Computed values

## (1 1 0) ScAgF4 surface [P21/c, #14], thickness t = 9.7 Å
HSE06 results
valence band maximum below the vacuum level: 7.8 eV

## (1 0 0) CaTl2I4 surface [C2/m, #12], thickness t = 13.0 Å
PBEsol results
remark: doubtful: the cells may differ in a second way, such as a distortion that only some of them made, so their differences needn't come from the stated change
valence band maximum below the vacuum level: 5.9 eV

## AcOH [F-43m], (110) surface, 10.3 Å film
r2SCAN results
valence band maximum below the vacuum level: 4.2 eV

## (0 0 1) NaH surface [Fm-3m, #225], thickness t = 14.3 Å
HSE06@PBE results
valence band maximum below the vacuum level: 4.9 eV

## In2MnNiO6 [P21/c], (010) surface, 5.3 Å film
r2SCAN+rVV10 results
valence band maximum below the vacuum level: 6.0 eV

## Sc3BiS6 [P21/m], (010) surface, 3.8 Å film
TM results
valence band maximum below the vacuum level: 6.3 eV

## (0 0 1) cotunnite PbCl2 surface [Pnma, #62], thickness t = 19.9 Å
HSE06 results
valence band maximum below the vacuum level: 7.8 eV

## (11-20) Al2BPAs2 surface [P3m1, #156], thickness t = 3.7 Å
vdW-DF results
valence band maximum below the vacuum level: 4.9 eV